{"compound": "a-GaZnO (Ga:Zn = 1:1)", "system": "O atom (bonded to 2 Ga and 1 Zn; 2.85 Å from the defect) at an O vacancy holding one H (charge +1; as H on metal; the missing O was bonded to 1 Ga and 3 Zn; nearest metals Ga at 1.9 Å, Zn at 2.1 Å, Zn at 2.7 Å, Ga at 2.8 Å and Zn at 3.1 Å)", "method": "HSE06 on r2SCAN geometries", "remark": "such values missed their lab check; a learned potential made the glass", "¹⁷O C_Q [MHz]": 5.69}
{"compound": "amorphous In-Ga-Zn-O (In:Ga:Zn = 3:2:1)", "system": "O atom (bonded to 3 In; 3.74 Å from the defect) at interstitial H (charge +1; as a hydroxyl; nearest metals Zn at 2.3 Å, Ga at 2.4 Å, In at 2.6 Å, Ga at 3.0 Å and In at 3.0 Å)", "method": "HSE06 on r2SCAN geometries", "remark": "such values missed their lab check; a learned potential made the glass", "¹⁷O C_Q [MHz]": 6.23}
{"compound": "a-InZnO (In:Zn = 1:5)", "system": "O atom (bonded to 3 Zn; to 4 Zn without the defect; 2.31 Å from the defect) at an O vacancy holding one H (charge +1; as H on metal; the missing O was bonded to 4 Zn; nearest metals Zn at 1.9 Å, Zn at 2.0 Å, Zn at 2.2 Å, Zn at 2.3 Å and Zn at 2.7 Å)", "method": "HSE06 on r2SCAN geometries", "remark": "such values missed their lab check; a learned potential made the glass", "¹⁷O C_Q [MHz]": 3.81}
{"compound": "amorphous In-Ga-Zn oxide (In:Ga:Zn = 1:3:6)", "system": "O atom (bonded to 2 Ga and 1 Zn at 1.84 to 2.01 Å), defect-free, quenched sample 8", "method": "r2SCAN", "remark": "such values missed their lab check; a learned potential made the glass", "¹⁷O C_Q [MHz]": 5.15, "electric field gradient asymmetry parameter": 0.59}
{"compound": "a-GaZnO (Ga:Zn = 2:1)", "system": "O atom (bonded to 2 Ga and 1 Zn; 3.03 Å from the defect) at interstitial H (charge +1; as a hydroxyl; nearest metals Ga at 2.3 Å, Zn at 2.4 Å, Ga at 2.5 Å, Ga at 2.5 Å and Zn at 2.6 Å)", "method": "HSE06 on r2SCAN geometries", "remark": "such values missed their lab check; a learned potential made the glass", "¹⁷O C_Q [MHz]": 5.53}
{"compound": "a-GaZnO (Ga:Zn = 1:5)", "system": "O atom (bonded to 1 Ga and 3 Zn; 2.81 Å from the defect) at an O vacancy holding one H (charge -1; as H on metal; the missing O was bonded to 1 Ga and 3 Zn; nearest metals Ga at 1.7 Å, Zn at 1.8 Å, Zn at 2.3 Å, Zn at 2.6 Å and Zn at 3.1 Å)", "method": "HSE06 on r2SCAN geometries", "remark": "such values missed their lab check; a learned potential made the glass; it may ionize in a larger cell; metals trap two of the electrons, and in HSE06 such forms are almost never as stable as charge +1", "¹⁷O C_Q [MHz]": 2.63}
{"compound": "amorphous In-Ga-Zn-O (In:Ga:Zn = 1:2:1)", "system": "O atom (bonded to 3 Ga; 3.09 Å from the defect) at interstitial H (charge +1; as a hydroxyl; nearest metals Ga at 2.5 Å, Ga at 2.5 Å, Zn at 2.9 Å, In at 3.0 Å and In at 3.9 Å)", "method": "HSE06 on r2SCAN geometries", "remark": "such values missed their lab check; a learned potential made the glass", "¹⁷O C_Q [MHz]": 4.21}
{"compound": "amorphous In-Ga-Zn-O (In:Ga:Zn = 2:3:1)", "system": "O atom (bonded to 1 In and 2 Ga at 1.83 to 2.13 Å) (the lower in coupling of 2 such), defect-free, quenched sample 7", "method": "r2SCAN", "remark": "such values missed their lab check; a learned potential made the glass", "¹⁷O C_Q [MHz]": 4.56, "electric field gradient asymmetry parameter": 0.34}
{"compound": "amorphous In-Ga-Zn oxide (In:Ga:Zn = 1:3:2)", "system": "O atom (bonded to 1 In and 2 Ga; 2.54 Å from the defect) at an O vacancy (charge +2; the missing O was bonded to 1 In, 2 Ga and 1 Zn; nearest metals In at 2.1 Å, Zn at 2.3 Å, Ga at 2.4 Å, Ga at 2.4 Å and In at 2.8 Å)", "method": "r2SCAN", "remark": "such values missed their lab check; a learned potential made the glass", "¹⁷O C_Q [MHz]": 4.10, "electric field gradient asymmetry parameter": 0.11}
{"compound": "amorphous In-Ga-Zn-O (In:Ga:Zn = 2:1:2)", "system": "O atom (bonded to 2 In and 1 Zn; 3.86 Å from the defect) at an O vacancy (charge +2; the missing O was bonded to 2 In and 1 Ga; nearest metals Ga at 2.0 Å, In at 2.2 Å, In at 2.5 Å, Ga at 3.3 Å and Zn at 3.6 Å)", "method": "HSE06 on r2SCAN geometries", "remark": "such values missed their lab check; a learned potential made the glass; includes a lasting rearrangement of the glass", "¹⁷O C_Q [MHz]": 2.01}
{"compound": "a-InZnO (In:Zn = 2:1)", "system": "O atom (neighbours Zn at 2.04 Å (which has 4 O), In at 2.15 Å (6 O), In at 2.17 Å (5 O), In at 2.42 Å (6 O); 3.99 Å from the defect) at an O vacancy holding one H (charge +1; as H on metal; the missing O was bonded to 3 In; nearest metals In at 2.1 Å, In at 2.2 Å, In at 2.5 Å, Zn at 3.1 Å and Zn at 3.1 Å)", "method": "r2SCAN", "remark": "such values missed their lab check; a learned potential made the glass", "¹⁷O C_Q [MHz]": 1.55, "electric field gradient asymmetry parameter": 0.76}
{"compound": "amorphous In-Ga-Zn-O (In:Ga:Zn = 2:1:3)", "system": "O atom (bonded to 1 In and 2 Ga; 2.88 Å from the defect) at an O vacancy holding one H (charge +1; as H on metal; the missing O was bonded to 1 Ga and 3 Zn; nearest metals Zn at 1.8 Å, Zn at 2.0 Å, Zn at 2.3 Å, Ga at 2.9 Å and Zn at 3.4 Å)", "method": "LAK on r2SCAN geometries", "remark": "such values missed their lab check; a learned potential made the glass", "¹⁷O C_Q [MHz]": 5.13}
{"compound": "amorphous In-Ga-Zn-O (In:Ga:Zn = 1:4:1)", "system": "O atom (bonded to 1 In, 1 Ga and 1 Zn; 2.86 Å from the defect) at an O vacancy holding one H (charge +1; as H on metal; the missing O was bonded to 1 In and 2 Ga; nearest metals Ga at 2.0 Å, In at 2.1 Å, Ga at 2.2 Å, Ga at 3.1 Å and In at 3.6 Å)", "method": "HSE06 on r2SCAN geometries", "remark": "such values missed their lab check; a learned potential made the glass", "¹⁷O C_Q [MHz]": 5.21}
{"compound": "a-InGaO (In:Ga = 1:2)", "system": "O atom (bonded to 1 In and 2 Ga at 1.86 to 2.08 Å), defect-free, quenched sample 5", "method": "HSE06 on r2SCAN geometries", "remark": "such values missed their lab check; a learned potential made the glass", "¹⁷O C_Q [MHz]": 3.81}
{"compound": "a-GaZnO (Ga:Zn = 1:2)", "system": "O atom (bonded to 1 Ga and 3 Zn at 1.86 to 2.09 Å), defect-free, quenched sample 4", "method": "r2SCAN", "remark": "such values missed their lab check; a learned potential made the glass", "¹⁷O C_Q [MHz]": -2.79, "electric field gradient asymmetry parameter": 0.24}
{"compound": "amorphous In-Ga-Zn-O (In:Ga:Zn = 4:1:1)", "system": "O atom (bonded to 3 In and 1 Zn; 2.87 Å from the defect) at an O vacancy holding one H (charge +1; as H on metal; the missing O was bonded to 4 In; nearest metals In at 2.1 Å, In at 2.2 Å, In at 2.3 Å, In at 2.8 Å and In at 3.8 Å)", "method": "LAK on r2SCAN geometries", "remark": "such values missed their lab check; a learned potential made the glass", "¹⁷O C_Q [MHz]": 2.73}
{"compound": "a-InZnO (In:Zn = 5:1)", "system": "O atom (bonded to 2 In and 1 Zn; 2.68 Å from the defect) at interstitial H (charge -1; as H on metal; nearest metals Zn at 1.7 Å, In at 2.0 Å, Zn at 2.5 Å, Zn at 3.2 Å and In at 3.3 Å)", "method": "r2SCAN", "remark": "such values missed their lab check; a learned potential made the glass; usually not the lowest form at this charge", "¹⁷O C_Q [MHz]": 5.86, "electric field gradient asymmetry parameter": 0.35}
{"compound": "a-InGaO (In:Ga = 1:1)", "system": "O atom (bonded to 1 In and 2 Ga; 2.06 Å from the defect) at an O vacancy (charge +2; the missing O was bonded to 1 In and 2 Ga; nearest metals Ga at 1.8 Å, In at 1.9 Å, Ga at 2.9 Å, Ga at 3.2 Å and In at 3.7 Å)", "method": "LAK on r2SCAN geometries", "remark": "such values missed their lab check; a learned potential made the glass", "¹⁷O C_Q [MHz]": 5.76}
{"compound": "a-GaZnO (Ga:Zn = 5:1)", "system": "O atom (bonded to 3 Ga at 1.80 to 1.93 Å), defect-free, quenched sample 7", "method": "HSE06 on r2SCAN geometries", "remark": "such values missed their lab check; a learned potential made the glass", "¹⁷O C_Q [MHz]": 5.75}
{"compound": "amorphous In-Ga-Zn oxide (In:Ga:Zn = 5:1:6)", "system": "O atom (bonded to 2 In and 1 Ga; 1.58 Å from the defect) at interstitial H (charge +1; as a hydroxyl; nearest metals Zn at 2.4 Å, Zn at 2.4 Å, In at 2.6 Å, Ga at 2.7 Å and In at 2.9 Å)", "method": "LAK on r2SCAN geometries", "remark": "such values missed their lab check; a learned potential made the glass", "¹⁷O C_Q [MHz]": 2.80}
{"compound": "a-InGaO (In:Ga = 1:5)", "system": "O atom (bonded to 1 In and 2 Ga; 3.82 Å from the defect) at interstitial H (charge -1; as H on metal; nearest metals Ga at 1.6 Å, In at 2.3 Å, Ga at 3.0 Å, In at 3.1 Å and Ga at 3.2 Å)", "method": "LAK on r2SCAN geometries", "remark": "such values missed their lab check; a learned potential made the glass; usually not the lowest form at this charge", "¹⁷O C_Q [MHz]": 3.41}
{"compound": "a-InGaO (In:Ga = 2:1)", "system": "O atom (bonded to 4 In at 2.08 to 2.32 Å), defect-free, quenched sample 3", "method": "r2SCAN", "remark": "such values missed their lab check; a learned potential made the glass", "¹⁷O C_Q [MHz]": -0.65, "electric field gradient asymmetry parameter": 0.72}
{"compound": "amorphous In-Ga-Zn-O (In:Ga:Zn = 1:1:2)", "system": "O atom (bonded to 4 Zn; 3.61 Å from the defect) at an O vacancy holding one H (charge +1; as H on metal; the missing O was bonded to 1 In, 1 Ga and 2 Zn; nearest metals Ga at 1.8 Å, Zn at 2.2 Å, In at 2.5 Å, Zn at 2.9 Å and Ga at 3.2 Å)", "method": "LAK on r2SCAN geometries", "remark": "such values missed their lab check; a learned potential made the glass", "¹⁷O C_Q [MHz]": 2.95}
{"compound": "glassy Ga2O3", "system": "O atom (bonded to 3 Ga at 1.83 to 1.98 Å) (the lower in coupling of 2 such), defect-free, quenched sample 8", "method": "r2SCAN", "remark": "such values missed their lab check; a learned potential made the glass", "¹⁷O C_Q [MHz]": 4.29, "electric field gradient asymmetry parameter": 0.59}